compound  space group  theory  result
Ni5Ce  P6/mmm  r2SCAN  largest atomic moment 0.47 μB; magnetisation 0.16 T; size of the spin polarisation at Fermi level 53 %
Ti2SbP  P63/mmc  r2SCAN  shear modulus 77 GPa; Young's modulus 190 GPa
BaRaTe2  P4/mmm  HSEsol  magnetic moment 0.00 μB per atom
Co2H  I41/amd  r2SCAN  magnetic moment 1.07 μB per atom
BiLaRa2O6  Fm-3m  r2SCAN  density 8.42 g/cm³; energy above competing phases -95 meV/atom; cohesive energy 5.16 eV/atom
AlBaBO4  P63  HSE06  computed least direct gap 6.44 eV
WNb2C3  P63/mcm  r2SCAN  formation energy -0.10 eV per atom
V4O5F  C2  r2SCAN+U  volume 10.4 Å³ per atom
RbPO3  P21/c  r2SCAN+rVV10  density 3.40 g/cm³; cohesive energy 5.07 eV/atom
NiMnO6H6  P1  r2SCAN+U+rVV10  computed band gap 2.19 eV
ZnLaSi  I41md  r2SCAN  bulk modulus 79 GPa
VBr3  P-1  r2SCAN  strongest hopping in the frontier d bands 0.126 eV; spread of the frontier d orbitals' levels 0.09 eV; width W of the frontier d bands 0.73 eV; dimensions in which the strong hoppings join the ions 2